DFT results

Task: estimate the r²SCAN result for a C-on-S substitution complexed with a vacant W site (CS–VW) in tungstenite (tungsten disulfide) [P6₃/mmc, #194] (2H polytype, at the measured lattice, charge -2, C1 symmetry, local vibrational mode: the highest of 4).
Answer: share of the mode's kinetic energy (on the defect's C) 0.89, share of the mode's kinetic energy (on an S 1.80 Å from the defect's C) 0.06, share of the mode's kinetic energy (on an S 1.79 Å from the defect's C) 0.04 and angle of the motion from the c axis (for the defect's C) 85 degrees

Q: What does ωB97M-V//ωB97X-D3(BJ) give for the gas-phase dissociation Ti(NH2)(NMe2)2⁺ → Ti(NH2)(NMe2) + NMe2⁺ (rearranged) (remark: not checked against measurements; a structure keeps a stray imaginary mode)?
A: The dissociation energy at 0 K is 3.35 eV.